First-principles data

r2SCAN meta-GGA gives AgCrIO6 (P-31c) an electrons per atom (filled shells, O 2p) of 4.8 and a band centre from the Fermi level (filled shells, O 2p) of -3.83 eV. r2SCAN meta-GGA gives Th2RuPt3Si4 (P-4m2) an electrons per atom (filled shells, Th 6d) of 2.9, a band centre from the Fermi level (filled shells, Th 6d) of -3.05 eV, an electrons per atom (filled shells, Th 5f) of 0.6, a band centre from the Fermi level (filled shells, Th 5f) of -2.19 eV, an electrons per atom (filled shells, Ru 4d) of 7.4 and a band centre from the Fermi level (filled shells, Ru 4d) of -2.69 eV. r2SCAN meta-GGA predicts that Ag1 F4 Fr2 (Cmce) has an electrons per atom (filled shells, Ag 4d) of 9.3, a band centre from the valence band top (filled shells, Ag 4d) of -2.80 eV, an electrons per atom (filled shells, F 2p) of 5.7 and a band centre from the valence band top (filled shells, F 2p) of -2.98 eV. r2SCAN meta-GGA gives monoclinic LuOF an electrons per atom (filled shells, Lu 5d) of 1.1, a band centre from the valence band top (filled shells, Lu 5d) of -3.00 eV, an electrons per atom (filled shells, Lu 4f) of 14, a band centre from the valence band top (filled shells, Lu 4f) of -1.59 eV, an electrons per atom (filled shells, O 2p) of 4.9 and a band centre from the valence band top (filled shells, O 2p) of -1.79 eV. r2SCAN+rVV10 gives Am2 Cl8 Cs1 (C2/m) an electrons per atom (filled shells, Cs 5p) of 6.0, a band centre from the Fermi level (filled shells, Cs 5p) of -6.21 eV, an electrons per atom (filled shells, Am 6d) of 1.9, an electrons per atom (filled shells, Am 5f) of 6.1, a band centre from the Fermi level (filled shells, Am 5f) of -0.94 eV and an electrons per atom (filled shells, Cl 3p) of 5.3. r2SCAN meta-GGA gives Ag1 Ga2 Mg6 (C2/m) an electrons per atom (filled shells, Ag 4d) of 9.9, a band centre from the Fermi level (filled shells, Ag 4d) of -5.52 eV, an electrons per atom (filled shells, Ga 4s) of 1.7, a band centre from the Fermi level (filled shells, Ga 4s) of -6.34 eV, an electrons per atom (filled shells, Ga 4p) of 3.6 and a band centre from the Fermi level (filled shells, Ga 4p) of -2.77 eV. r2SCAN meta-GGA predicts that Ga1 N3 Zr4 (P6₃/mmc) has an electrons per atom (filled shells, N 2p) of 4.1 and a band centre from the Fermi level (filled shells, N 2p) of -5.42 eV. r2SCAN+rVV10 gives C₁₀H₈CaCuO₁₁ (C2/c) an electrons per atom (filled shells, Cu 3d) of 9.2, a band centre from the valence band top (filled shells, Cu 3d) of -1.67 eV, an electrons per atom (filled shells, H 1s) of 0.4, a band centre from the valence band top (filled shells, H 1s) of -7.01 eV, an electrons per atom (filled shells, C 2p) of 2.4 and a band centre from the valence band top (filled shells, C 2p) of -5.43 eV. r2SCAN meta-GGA predicts that Al2 Ga1 In1 O6 (C2/c) has an electrons per atom (filled shells, Ga 4p) of 0.7, a band centre from the valence band top (filled shells, Ga 4p) of -3.68 eV, an electrons per atom (filled shells, Al 3p) of 0.7, a band centre from the valence band top (filled shells, Al 3p) of -3.61 eV, an electrons per atom (filled shells, O 2p) of 5.1 and a band centre from the valence band top (filled shells, O 2p) of -2.65 eV. r2SCAN+rVV10 predicts that Cl6 O1 S1 Zr1 (P2₁/c) has an electrons per atom (filled shells, Cl 3p) of 5.3 and a band centre from the valence band top (filled shells, Cl 3p) of -1.49 eV. r2SCAN meta-GGA gives Hf2Pd3Au (P4mm) an electrons per atom (filled shells, Hf 5d) of 2.9, a band centre from the Fermi level (filled shells, Hf 5d) of -2.74 eV, an electrons per atom (filled shells, Pd 4d) of 9.2, a band centre from the Fermi level (filled shells, Pd 4d) of -3.25 eV, an electrons per atom (filled shells, Au 5d) of 9.5 and a band centre from the Fermi level (filled shells, Au 5d) of -5.21 eV. r2SCAN meta-GGA predicts that Cs3 F10 Re2 S1 (I4/mmm) has an electrons per atom (filled shells, Cs 5p) of 6.0, a band centre from the Fermi level (filled shells, Cs 5p) of -7.84 eV, an electrons per atom (filled shells, Re 5d) of 4.5, a band centre from the Fermi level (filled shells, Re 5d) of -4.21 eV, an electrons per atom (filled shells, S 3p) of 4.3 and a band centre from the Fermi level (filled shells, S 3p) of -4.06 eV. r2SCAN+rVV10 gives C17H11FN4O3S2 (P-1) an electrons per atom (filled shells, C 2p) of 2.7, a band centre from the valence band top (filled shells, C 2p) of -5.21 eV, an electrons per atom (filled shells, H 1s) of 0.7, a band centre from the valence band top (filled shells, H 1s) of -5.94 eV, an electrons per atom (filled shells, O 2p) of 4.4 and a band centre from the valence band top (filled shells, O 2p) of -3.72 eV. r2SCAN meta-GGA predicts that Al3 C3 Er1 (P6₃/mmc) has an electrons per atom (filled shells, Er 5d) of 2.0, an electrons per atom (filled shells, Al 3p) of 1.5, an electrons per atom (filled shells, C 2p) of 3.8 and a band centre from the valence band top (filled shells, C 2p) of -2.99 eV. r2SCAN meta-GGA gives F7 La1 Pt1 (P2₁/c) an electrons per atom (filled shells, F 2p) of 5.5 and a band centre from the valence band top (filled shells, F 2p) of -3.22 eV. r2SCAN meta-GGA gives Ge1 Pd6 Sr2 (C2/m) an electrons per atom (filled shells, Pd 4d) of 9.5, a band centre from the Fermi level (filled shells, Pd 4d) of -2.75 eV, an electrons per atom (filled shells, Ge 4s) of 1.5, a band centre from the Fermi level (filled shells, Ge 4s) of -9.27 eV, an electrons per atom (filled shells, Ge 4p) of 2.8 and a band centre from the Fermi level (filled shells, Ge 4p) of -3.81 eV.